1. dissociative electron capture by gaseous RuI(CO) to form the RuI⁻ anion and neutral CO: B2GP-PLYP-D3(BJ)//ωB97X-D3(BJ) (remark: not checked against measurements; a ground state's spin is unsure) thermochemical reaction threshold ΔE(0 K) 0.39 eV
2. molybdenum disilicide [I4/mmm], ruthenium-for-silicon substitution: r2SCAN meta-GGA defect relaxation volume (225-site supercell) 5.2 Å3, shortest defect–Mo distance 2.48 Å, Δr(Ru), displacement of the defect atom from the site centre 0.22 Å, Bader charge of the Ru defect atom -0.50 e
3. germanium-I, substitutional tantalum atom, lowest-energy configuration for each charge state: r2SCAN meta-GGA relaxation volume in charge state 0 9.4 Å3, biaxial strain coefficient of the defect formation energy ((001) plane, tensile positive), lowest value over all orientations, charge state 0 -66 meV/%, (dE_f/dε_∥)_max over orientations, (001) biaxial strain, tension positive, q = 0 -31 meV/%, strain derivative of the defect formation energy for uniaxial stress along [110] (tensile strain positive), charge state 0, minimum over defect orientations -32 meV/%, rate of change of the formation energy with uniaxial-stress tensile strain along [110], q = 0, highest value over orientations -15 meV/%
4. dicobalt hexacarbonyl tert-butylacetylene adsorbed on bare TiN(100), molecularly adsorbed at 0.56 per nm²: vdW-DF2 (remark: partly dissociated, with a bond stretched by over 18%) shortest O-Ti bond length between adsorbate and surface 2.31 Å
5. hydrogen-terminated 4H-SiC(0001) surface, neutral P atom on C's site, calculated in a cell of 0.98 square nanometers: HSE06-D3(BJ)//r²SCAN+rVV10 (remark: a state is metallic, and so sensitive to the k-mesh; its electronic state is in doubt; its k-points omit Γ, so the gap may be too wide) theoretical gap of the thin slab with its surface states (with P in the second atomic layer) 0.00 eV, theoretical gap of the thin slab with its surface states (with P in the fourth atomic layer) 0.00 eV, theoretical gap of the thin slab with its surface states (with P in the sixth atomic layer) 0.00 eV
6. calcium- and silicon-codoped wurtzite Al0.75Sc0.25N, with 4.17% and 4.17% of cation sites occupied, respectively, zero stress, one Al32Sc12Si2Ca2N48 special quasirandom structure (SQS), single-domain: DFT (PBEsol) (remark: not checked against measurements) second-order elastic constant C11 293 GPa, second-order elastic constant C12 144 GPa, second-order elastic constant C13 124 GPa, second-order elastic constant C33 221 GPa, second-order elastic constant C44 92 GPa
7. a-In–Ga–Zn–O with cation ratio In:Ga:Zn = 3:1:2, O atom (bonded to 2 In and 1 Ga; 3.86 Å from the defect) at interstitial H (charge +1; as a hydroxyl; nearest metals Zn at 2.5 Å, In at 2.5 Å, Zn at 2.7 Å, In at 2.8 Å and Ga at 3.5 Å): r2SCAN meta-GGA (remark: such values missed their lab check; a learned potential made the glass; includes a lasting rearrangement of the glass) NQCC C_Q for ¹⁷O 4.62 MHz, quadrupolar asymmetry parameter ηQ 0.87
8. diamond cubic silicon, rhenium interstitial, net magnetization 0 μB (q = +1), 1 μB (q = 0): HISS (remark: this method missed its lab check) (+1/0) charge transition level above the VBM 1.01 eV, (+1/0) charge transition level below the CBM 0.41 eV; vs experiment: Si (Fd-3m): defect level below the conduction band = 0.35 eV (for Re, donor, interstitial, DLTS)
9. amorphous HfO2 surface with an OH density of 6.7 nm⁻², reaction O-H* + Ru(EtCp)2 → O-Ru(EtCp)* + EtCpH (Ru(EtCp)2 = bis(ethylcyclopentadienyl)ruthenium) at a full inhibitor layer of butanethiol (bound by BuSH + OH* → C4H9S* + H2O; 3.3 per nm²), less one molecule per cell,, lateral cell area 1.19 nm², under 10 Pa of gas: transition-state theory on HSE06-D3(BJ)//r²SCAN+rVV10 (remark: not checked against measurements; one patch of a glass that a learned potential made; with estimated vibrations) Arrhenius-form activation energy for release of the gaseous product from the surface at 250 °C 1.43 eV, common logarithm of k_des in s⁻¹ for the volatile product at 250 °C 5.0
10. zirconium silicate [I4_1/amd], arsenic-for-silicon substitution: DD-RSH-CAM closest arsenic–oxygen distance, charge state +1 1.66 Å, off-center distance of the As dopant, charge state +1 0.00 Å, closest arsenic–oxygen distance, charge state -1 1.79 Å, off-center distance of the As dopant, charge state -1 0.38 Å
11. single Cl dopant replacing a host atom 2.2 Å under the W(110) surface: rev-vdW-DF2 height h of Cl above the top atoms of the bare surface -1.69 Å, off-site displacement of Cl 0.47 Å, shortest Cl–W distance 2.36 Å, net Bader charge of Cl -0.72 e, largest host-lattice atomic displacement u_max 0.12 Å
12. CCHCHCHCHCO* → CHCHCHCHC* + CO* on Rh(111): r²SCAN+rVV10//rev-vdW-DF2 (remark: not checked against measurements; the slab's lower magnetic state isn't used) reaction energy with each species adsorbed separately -0.71 eV
13. reaction H2* + F* → HF* + H* on Si-terminated TaSi2(10-12): optB88-vdW//rev-vdW-DF2 (remark: the same calculation in rev-vdW-DF2 missed its lab check; DFT didn't follow the whole path) activation barrier from reactants adsorbed at infinite separation 1.18 eV
14. bare Mo(110), reaction Mo(PhEt)2 → Mo(PhEt)* + PhEt* (Mo(PhEt)2 = bis(ethylbenzene)molybdenum) at a full inhibitor layer of 3-hexyne (bound by hexyne → C6H9* + ½ H2; 3.3 per nm²), 1.54 nm² cell, gas at 10 Pa: transition-state theory on rev-vdW-DF2//r²SCAN+rVV10 (remark: not checked against measurements; a structure isn't fully relaxed; a surface atom is drawn up, over an unknown barrier; from a constrained structure, not a true saddle; its electronic state is in doubt; the final products' energy is unknown; the inhibitors move aside, over an unknown barrier; with estimated vibrations) log10 of the net rate per site in s⁻¹ at 150 °C, ignoring competing reactions -96.2, log10 of the net rate per site in s⁻¹ at 250 °C, ignoring competing reactions -78.0, log10 of the net rate per site in s⁻¹ at 350 °C, ignoring competing reactions -65.6
15. gas-phase ion-pair dissociation e⁻ + SiHBrI → SiHI⁺ + Br⁻ + e⁻: PBE0-D3(BJ)//ωB97X-D3(BJ) (remark: not checked against measurements) thermochemical reaction threshold ΔE(0 K) 8.21 eV
16. free-standing (100) slab of polar orthorhombic (Pca21) Hf0.5Zr0.5O2 with 6 cation layers, P along c, Hf and Zr ordered on alternate planes, 1 NH substituted for as many O per 26 Å² on each face: HSE06 on r²SCAN+rVV10 geometries (remark: this method missed its lab check; sensitive to the arrangement of H; the k-mesh can miss a band edge) IE from the bulk valence band edge (P⁺ face) 7.46 eV, ionization energy from the bulk VBM at the negative polar surface 7.68 eV
17. the gas-phase ion-pair formation e⁻ + GeHF3 → GeHF2⁺ + F⁻ + e⁻: B2GP-PLYP-D3(BJ)//ωB97X-D3(BJ) (remark: not checked against measurements) thermochemical reaction threshold ΔE(0 K) 11.07 eV
18. gas-phase dissociative ionization e⁻ + MoOCl(NMe2) → MoOCl + NMe2⁺ + 2 e⁻: B2GP-PLYP-D3(BJ)//ωB97X-D3(BJ) (remark: not checked against measurements; a ground state's spin is unsure; the ion is taken intact, though it has a lower isomer) thermochemical reaction threshold ΔE(0 K) 12.29 eV
19. amorphous Al2O3 surface with an OH density of 7.2 nm⁻², reaction C4H12NOSi* + H2O → C4H13NOSi + OH* at a full inhibitor layer of bis(dimethylamino)dimethylsilane (bound by SiMe2(NMe2)2 + H* → SiC4H12N* + C2H7N; 1.8 per nm²), cell footprint 1.11 nm²: ωB97M-V//r²SCAN+rVV10 (remark: r2SCAN+rVV10 missed its lab check on layers' densities and losses; one patch of a glass that a learned potential made; the slab has a lower form) activation barrier from the adsorbed state 1.27 eV, transition-state energy relative to the separated reactants 0.41 eV, reaction energy before product desorption, relative to the separated reactants 0.29 eV, net reaction energy with reactants and products at infinite separation 1.06 eV, E_des of the gaseous product 0.77 eV
20. 4H-silicon carbide, pair made of a titanium-for-silicon substitution and a vacant carbon site, C_h–Si_k site pair, total magnetization 1 μ_B (q = +1) and 0 μ_B (q = 0): r2SCAN meta-GGA (remark: the spin is unsure; this method missed its lab check) (+1/0) charge transition level above the VBM 1.01 eV, (+1/0) charge transition level below the CBM 1.60 eV
21. wurtzite AlN containing 33.3 at.% lutetium relative to total cations, (0001) film, -2% biaxial strain, one Al32Lu16N48 SQS: r²SCAN+rVV10 (remark: not checked against measurements) unit-cell dimension a 3.245 Å, unit-cell dimension along the c axis 5.221 Å
22. InGaZnO4 (amorphous, low density, 5.53 g/cm³), O atom (neighbours Ga at 1.84 Å (which has 4 O), Ga at 1.88 Å (4 O), Zn at 1.99 Å (4 O); 2.56 Å from the defect) at an O vacancy holding one H (charge +1; as H on metal; the missing O was bonded to 1 In, 1 Ga and 1 Zn; nearest metals Zn at 1.9 Å, In at 2.1 Å, Ga at 2.7 Å, Zn at 3.4 Å and Zn at 3.4 Å): r2SCAN meta-GGA (remark: not checked against measurements; a learned potential made the glass; includes a lasting rearrangement of the glass; without the cell's charged background, about 0.2 eV higher per unit of positive charge; with the core hole its sign may differ) initial-state O 1s core-level shift (CLS) from the mean O binding energy in the defect-free film 0.93 eV, defect-induced initial-state shift in the O 1s binding energy of the same atom 0.40 eV
23. non-polar orthorhombic (Pbcn) HfO2 with Ce on 12.5% of the cation sites, with the dopants filling adjacent cation planes in turn, normal to the polar phase's a axis, fully relaxed Hf28Ce4O64 supercell: DFT (PBEsol) pseudocubic lattice parameter, shortest axis 4.976 Å, intermediate pseudo-cubic cell parameter 5.233 Å, pseudocubic long-axis length 5.709 Å
24. surface step SiI(ads) → I(ads) + Si(ads) on NbSi2(10-12) with Si termination: r²SCAN+rVV10//rev-vdW-DF2 (remark: not checked against measurements; a pose with a barely broken bond is lower) reaction energy with each species adsorbed separately -0.26 eV
25. Ga-Zn-O in the amorphous phase (Ga:Zn at. ratio 5:1), interstitial H (charge 0; as H on metal; nearest metals Ga at 2.0 Å, Ga at 2.1 Å, Ga at 2.3 Å, Ga at 2.5 Å and Ga at 3.0 Å): r2SCAN meta-GGA (remark: not checked against measurements; a learned potential made the glass; this form is never the stable one in HSE06) In, Ga and H hyperfine-induced ESR width (SD of the full spectrum about its centre) 21.2 mT, root-mean-square width of the entire electron spin resonance spectrum arising from indium, gallium and hydrogen hyperfine interactions (neglecting the nucleus that broadens it most) 7.1 mT, normalized participation ratio of the spin density (~170-atom cell) 0.024
26. the gas-phase ion-pair formation e⁻ + TiCl2(NMe2) → TiCl(NMe2)⁺ + Cl⁻ + e⁻: CCSD(T)//ωB97X-D3(BJ) (remark: not checked against measurements) thermochemical reaction threshold ΔE(0 K) 8.17 eV
27. CF3 + O⁻ channel of DEA to gaseous CF3O, parent molecule: trifluoromethoxy radical: PBE0-D3(BJ)//ωB97X-D3(BJ) (remark: not checked against measurements) thermochemical reaction threshold ΔE(0 K) 2.80 eV
28. a-In–Ga–Zn–O with cation ratio In:Ga:Zn = 4:2:3, H atom (of a hydroxyl; nearest O at 0.971 and 2.50 Å; its O has Zn at 1.94 Å (which has 4 O), In at 2.15 Å (5 O)) at an O vacancy holding two H (charge +2; as one H on metal and a hydroxyl; the missing O was bonded to 1 In, 1 Ga and 2 Zn; nearest metals Ga at 1.8 Å, Zn at 2.1 Å, In at 2.5 Å, Zn at 2.9 Å and Zn at 3.5 Å): LAK on r²SCAN geometries (remark: such values missed their lab check, which had only other elements; a learned potential made the glass) ²H C_Q 0.291 MHz, quadrupolar asymmetry parameter ηQ 0.04
29. PdBi [P2_1/c], r2SCAN-optimized geometry with lattice parameters a < c < b: DFT (PBEsol) product of bulk resistivity and electron mean free path ρ0λ (constant λ, conductivity averaged over directions) 14.7 ×10⁻¹⁶ Ω m²
30. HfO2/SiO2 on Si(001) (model 2), O atom (bonded to 2 Si at 1.60 to 1.67 Å with an angle of 142°; 1.6 Å from the defect's centre; 0.2 Å into the Si from the Si/SiO2 interface at the channel's lower face) at a Si dangling bond (backed by two Si and one O) (charge +1; 1.0 Å into the Si from the Si/SiO2 interface at the channel's lower face) in a stack: HSE06 hybrid DFT (remark: one small model of the interface) IAO partial charge on O in the ground state -0.86 e
31. CH2NH* on Co/Si-terminated CoSi(100): RPBE//rev-vdW-DF2 (remark: the same calculation in rev-vdW-DF2 missed its lab check) Ead (negative = bound) -1.23 eV, E_f [CH4(g)/NH3(g)/H2(g) reference] 1.23 eV
32. NbOI2 monolayer (NbOI2 structure type), at +2% biaxial strain, in a form with the cell's two metals shifted opposite ways, on the polar form's lattice: DFT (PBEsol) (remark: not checked against measurements) energy relative to the polar phase 4.96 meV per 8-atom cell